Ba3Sb2P in P-62m, Sn substituting for Sb, 25% Sn by r2SCAN -> net magnetic moment of the simulation cell (spin only) 1 μB, maximum local spin moment 0.232 μB
K2AcBiSe4 in P2/m, no. 10, V_Bi^{0}, 32 atoms/cell by PBEsol -> net magnetic moment of the simulation cell (spin only) 2.941 μB, maximum local spin moment 0.254 μB
MgScSnN3 in Cc, C substituting for N (next to 1 Mg, 2 Sc and 1 Sn), 1 in 24 by BEEF-vdW -> net magnetic moment of the simulation cell (spin only) 0.998 μB, maximum local spin moment 0.323 μB
B1 PbSe, Ti_Pb, substitution level 1/16 by r2SCAN+rVV10 (remark: doubtful: the moment doesn't fit the electron count, so bands are partly filled on this k-mesh) -> net magnetic moment of the simulation cell (spin only) 1.477 μB, maximum local spin moment 1.298 μB
baddeleyite-type TiO2 in P21/c, no. 14, Na_Ti, substitution level 1/8 by r2SCAN -> net magnetic moment of the simulation cell (spin only) 3 μB, maximum local spin moment 0.683 μB
CaCu2O3 in Pmmn, no. 59, Cr_Ca, substitution level 1/8 by PBEsol (remark: doubtful) -> net magnetic moment of the simulation cell (spin only) 2.785 μB
C-type La2O3, Nb_La (site 1 of 2), substitution level 1/16 by PBEsol (remark: doubtful: the cell isn't fully relaxed) -> net magnetic moment of the simulation cell (spin only) 1.036 μB, maximum local spin moment 0.455 μB
LiScTi2O6 in Pmc21, no. 26, Mg_Li, substitution level 1/4 by r2SCAN+rVV10 -> net magnetic moment of the simulation cell (spin only) 1 μB, maximum local spin moment 0.137 μB
Sr3BSbO3 in P63/mmc, no. 194, Ge_Sb, substitution level 1/6 by r2SCAN -> net magnetic moment of the simulation cell (spin only) 1 μB
Mg2AlBiO6 in R3, no. 146, V_Bi^{0}, 40 atoms/cell by r2SCAN+rVV10 -> net magnetic moment of the simulation cell (spin only) 5 μB, maximum local spin moment 0.700 μB
rocksalt PbTe, Ti_Pb, substitution level 1/16 by PBEsol (remark: doubtful: the moment doesn't fit the electron count, so bands are partly filled on this k-mesh) -> net magnetic moment of the simulation cell (spin only) 1.493 μB, maximum local spin moment 1.211 μB
Sc4InAl2N7 in R-3m, Zn substituting for Al, 25% Zn by r2SCAN (remark: doubtful: the moment doesn't fit the electron count, so bands are partly filled on this k-mesh) -> net magnetic moment of the simulation cell (spin only) 0.540 μB, maximum local spin moment 0.288 μB
ordered Sn0.25Ge0.75O2 in C2, no. 5, Al_Ge (site 2 of 2), substitution level 1/6 by BLYP -> net magnetic moment of the simulation cell (spin only) 1.002 μB, maximum local spin moment 0.273 μB
Rb3KZn2Ge2 in Pm, neutral H interstitial, 32-atom cell by LDA (remark: doubtful) -> net magnetic moment of the simulation cell (spin only) 0.000 μB, maximum local spin moment 0.000 μB
CdI2-type NiO2, Co_Ni, substitution level 1/18 by TM -> net magnetic moment of the simulation cell (spin only) 1 μB, maximum local spin moment 0.773 μB
Cr2Si2O7 in C2/m, neutral Si vacancy, 33-atom cell by HSE06 (remark: not the ground state; doubtful: a reported test of magnetic order or of stability may not show what is said of it) -> net magnetic moment of the simulation cell (spin only) 14 μB